{"formula": "c-indium oxide", "case": "Fᵢ defect", "xc": "r2SCAN with HSE06 band edges", "remark": "further charges may be stable", "ZPL energy for electron capture by the 0 charge state [eV]": 1.48, "dFC (electron capture, initial charge state 0) [eV]": 1.12, "average vibrational quantum for electron capture by a centre of charge 0 [meV]": 40, "lower limit of the Huang-Rhys parameter for electron capture at q = 0": 28.3, "classical energy barrier to non-radiative electron capture by the defect in charge state 0 [eV]": 0.03}
{"formula": "Y₂O₂(CN₂) (yttrium oxycyanamide)", "sg": "#194", "case": "(0001)-oriented surface, O termination above Y", "xc": "r2SCAN meta-GGA", "outward displacement of the outermost O atoms relative to the slab centre [Å]": 0.04}
{"formula": "VO(SeO₃) (vanadyl selenite)", "sg": "#14", "case": "neutral Vac(O) defect, Wyckoff 4e, x = 0.44, y = 0.51, z = 0.81, oxygen-rich growth conditions", "xc": "r2SCAN+U", "energy of formation [eV]": 2.5}
{"formula": "BaLaAgSe₂S", "sg": "#63", "case": "Hᵢ defect, in the growth limit that most favours this defect", "xc": "r2SCAN+rVV10 with HSE06 band edges", "energy of formation for net charge +1 with the electron chemical potential at the VBM [eV]": 0.54, "energy of formation for net charge 0 with the electron chemical potential at the VBM [eV]": 2.25, "energy of formation for net charge -1 with the electron chemical potential at the VBM [eV]": 3.51}
{"formula": "Sr6YMn(BO3)6", "sg": "P-1", "case": "(3-10) surface, ending in 2 O over O", "xc": "r2SCAN+U", "surface formation energy [J m⁻²]": 1.2}
{"formula": "SrSnS₃", "sg": "#62", "case": "Sb(Sn) defect", "xc": "DD-RSH-CAM", "(1+/0) donor level above the valence band [eV]": 1.23, "(1+/0) donor level below the conduction band [eV]": 0.69, "(0/1-) acceptor level above the valence band [eV]": 1.32, "(0/1-) acceptor level below the conduction band [eV]": 0.60}
{"formula": "BiCuO₂", "sg": "#11", "case": "(001)-oriented surface, O termination above Bi, from the bulk band edges", "xc": "r2SCAN+rVV10", "ionization energy [eV]": 4.5}
{"formula": "MnPd₆In", "sg": "#123", "case": "(112)-oriented surface, MnPd₆In termination above MnPd₆In", "xc": "r2SCAN meta-GGA", "magnetic moment within the atomic spheres of the uppermost Mn atoms [μB]": 4.26}
{"formula": "BiFe(SeO3)3", "sg": "P212121", "case": "(001) surface, ending in Se over O, from the bulk band edges", "xc": "HSE06 hybrid DFT", "ionization energy [eV]": 7.3}
{"formula": "alpha-SrCN2", "sg": "Pnma", "case": "interstitial Cu", "xc": "r2SCAN with HSE06 band edges", "(2+/1+) double donor level above the valence band [eV]": 0.18, "(2+/1+) double donor level below the conduction band [eV]": 4.66, "(1+/0) donor level above the valence band [eV]": 3.57, "(1+/0) donor level below the conduction band [eV]": 1.26, "(0/1-) acceptor level above the valence band [eV]": 3.80, "(0/1-) acceptor level below the conduction band [eV]": 1.03}
{"formula": "SrCa₃Hf₄O₁₂", "sg": "#6", "case": "La(Ca) defect, 1a (0.48, 0, 0.51), allowed μi giving the lowest defect ΔHf", "xc": "r2SCAN with HSE06 band edges", "remark": "further charges may be stable", "formation energy (EF = Eg/2) [eV]": -1.78}
{"formula": "RbBiCr₄O₁₄", "sg": "#14", "case": "P(Cr) defect, reduced coordinates (0.23, 0.05, 0.63), position 4e", "xc": "r2SCAN with HSE06 band edges", "number of unpaired spins in charge state +2": 1, "number of unpaired spins in charge state +1": 0.00, "number of unpaired spins in charge state 0": 1, "number of unpaired spins in charge state -1": 0.00}
{"formula": "BaHo₂PdO₅", "sg": "#127", "case": "(101)-oriented surface, Ho termination above O, from the bulk band edges", "xc": "r2SCAN meta-GGA", "remark": "4f levels left out", "ionization energy [eV]": 4.2}
{"formula": "LuBiO₃", "sg": "#62", "case": "Sn(Bi) defect", "xc": "r2SCAN with HSE06 band edges", "(1+/1-) transition level above the valence band [eV]": 2.08, "(1+/1-) transition level below the conduction band [eV]": 1.88}
{"formula": "PaCl3", "sg": "Cmcm", "xc": "r2SCAN+rVV10", "E_exf per unit area [meV Å⁻²]": 7.6, "energy of exfoliation [meV atom⁻¹]": 31, "exfoliation energy for a more favorable stacking order [meV Å⁻²]": 16.7}
{"formula": "CuAu-ordered GaAlAs2", "sg": "P-4m2", "xc": "r2SCAN meta-GGA", "average volume per atom [Å³/atom]": 23}